Calculated properties

SrCaNI (R-3m), (11-20) surface, film thickness 9.6 Å / HSE06 / mean NN distance: 2.606 Å / height difference between the highest and lowest nuclei in the film: 9.258 Å / separation of the closest pair of atoms: 2.241 Å
ordered Hg₀.₂Zn₀.₈Te (R3m), (11-20) surface, film thickness 6.5 Å / r²SCAN / mean NN distance: 2.622 Å / height difference between the highest and lowest nuclei in the film: 5.148 Å / separation of the closest pair of atoms: 2.582 Å
InGa₄P₄As (R3m), (11-20) surface, film thickness 7.9 Å / HSE06 / mean NN distance: 2.368 Å / height difference between the highest and lowest nuclei in the film: 6.787 Å / separation of the closest pair of atoms: 2.323 Å
Nb₃Si₂ (P4/mbm), (100) surface, film thickness 6.7 Å / r²SCAN / mean NN distance: 2.534 Å / height difference between the highest and lowest nuclei in the film: 5.204 Å / separation of the closest pair of atoms: 2.446 Å
MgZrAg (P4/nmm), (100) surface, 11.5 Å film / r²SCAN / mean NN distance: 2.880 Å / height difference between the highest and lowest nuclei in the film: 10.12 Å / separation of the closest pair of atoms: 2.778 Å
InAlBSb3 (Imm2), (010) surface, 6.2 Å film / r²SCAN / mean NN distance: 2.530 Å / height difference between the highest and lowest nuclei in the film: 4.964 Å / separation of the closest pair of atoms: 2.254 Å
Zr₄NS (I4₁md), (110) surface, film thickness 8.4 Å / r²SCAN / mean NN distance: 2.264 Å / height difference between the highest and lowest nuclei in the film: 7.128 Å / separation of the closest pair of atoms: 2.097 Å
KCaBrI₂ (P2₁/m), (010) surface, film thickness 6.9 Å / r²SCAN / mean NN distance: 2.976 Å / height difference between the highest and lowest nuclei in the film: 7.602 Å / separation of the closest pair of atoms: 2.683 Å
Ti3Ta2C4 (C2/m), (001) surface, 19.6 Å film / r²SCAN / mean NN distance: 2.099 Å / height difference between the highest and lowest nuclei in the film: 18.02 Å / separation of the closest pair of atoms: 2.017 Å
Ni2InSn2 (Pmmn), (100) surface, 4.4 Å film / r²SCAN / mean NN distance: 2.588 Å / height difference between the highest and lowest nuclei in the film: 2.489 Å / separation of the closest pair of atoms: 2.567 Å
pyrite-type ruthenium diselenide, (001) surface, film thickness 12.0 Å / r²SCAN / mean NN distance: 2.425 Å / height difference between the highest and lowest nuclei in the film: 10.32 Å / separation of the closest pair of atoms: 2.344 Å
scheelite-type hafnium germanate, (101) surface, film thickness 8.8 Å / HSE06 / mean NN distance: 1.810 Å / height difference between the highest and lowest nuclei in the film: 8.231 Å / separation of the closest pair of atoms: 1.722 Å
TiTaW2 (Imm2), (010) surface, 9.0 Å film / r²SCAN / mean NN distance: 2.677 Å / height difference between the highest and lowest nuclei in the film: 6.707 Å / separation of the closest pair of atoms: 2.606 Å
Zr₂AuZn (P4/mmm), (110) surface, film thickness 6.6 Å / r²SCAN / mean NN distance: 2.865 Å / height difference between the highest and lowest nuclei in the film: 4.293 Å / separation of the closest pair of atoms: 2.811 Å
In4GaP4Sb (Imm2), (010) surface, 6.3 Å film / GGA-PBEsol / mean NN distance: 2.518 Å / height difference between the highest and lowest nuclei in the film: 5.187 Å / separation of the closest pair of atoms: 2.362 Å
BaPtPdIn₂ (P4/nmm), (100) surface, film thickness 4.7 Å / r²SCAN / mean NN distance: 2.800 Å / height difference between the highest and lowest nuclei in the film: 3.368 Å / separation of the closest pair of atoms: 2.677 Å